Computed values

| Crystal | Case | Method | Remark | Result |
|---|---|---|---|---|
| substitutional N_O defect at the (010) 180° domain wall of Pca2_1 Hf0.5Zr0.5O2 | with the tetragonal pattern reversed and the polar layers in register, which is locally Pbca, cations ordered in planes that alternate along c, at +1% biaxial strain across the polar axis, charge -1, defect at (0.25, 0.75, 0.25) of the non-polar parent's cell, 3-fold O site, one defect per 53 Å² of wall, wall moving with oxygen crossing the cation plane | r²SCAN+rVV10 | not checked against measurements; uncorrected for its images' field, which can attract the wall | barrier to the wall stepping through the defect in the more favorable direction 0.773 eV; energy barrier for the domain wall to step through the defect in the harder direction 0.831 eV; overall energy barrier for the domain wall to pass the defect, easier direction 0.838 eV; overall energy barrier for the domain wall to pass the defect, harder direction 0.868 eV |
| Sc in place of Al at the 180° domain wall on (21-30) in wurtzite AlN | an IDB* with a kink every 2½ cells, whose step moves those kinks, at +2% biaxial strain across the polar axis, charge 0, one defect per 82 Å² of wall | LDA on r²SCAN+rVV10 geometries | not checked against measurements | barrier to the wall stepping through the defect in the more favorable direction 0.608 eV; energy barrier for the domain wall to step through the defect in the harder direction 0.615 eV; overall energy barrier for the domain wall to pass the defect, easier direction 0.917 eV; overall energy barrier for the domain wall to pass the defect, harder direction 0.966 eV; energy barrier for moving the defect-free domain wall over the same wall area 0.779 eV |
| Ta_Ga at the 180° domain wall parallel to (10-10) in hexagonal wurtzite GaN | IDB* boundary (zigzag), defect carrying charge +2, sheet density of one defect per 99 Å², wall translated with a flat profile | HSE06 on r²SCAN+rVV10 geometries | not checked against measurements; uncorrected for its images' field, which can attract the wall | barrier to the wall stepping through the defect in the more favorable direction 2.679 eV; energy barrier for the domain wall to step through the defect in the harder direction 2.897 eV; overall energy barrier for the domain wall to pass the defect, easier direction 3.625 eV; overall energy barrier for the domain wall to pass the defect, harder direction 3.697 eV |
| substitutional La_Hf defect at the (100) 180° domain wall of Pca2_1 Hf0.5Zr0.5O2 | tetragonal distortion pattern retained, polar layers in registry, cations ordered in alternating (001) planes, q = -1, defect at fractional coordinates (0, 0, 0) of the nonpolar parent, 51 Å² of wall per defect, wall migration without O atoms leaving their cation tetrahedra | r²SCAN+rVV10 | not checked against measurements; the fixed cell favours places midway through a step; depends on the cell's width; uncorrected for its images' field, which can attract the wall | barrier to the wall stepping through the defect in the more favorable direction 0.001 eV; energy barrier for the domain wall to step through the defect in the harder direction 0.001 eV; overall energy barrier for the domain wall to pass the defect, easier direction 0.388 eV; overall energy barrier for the domain wall to pass the defect, harder direction 0.389 eV |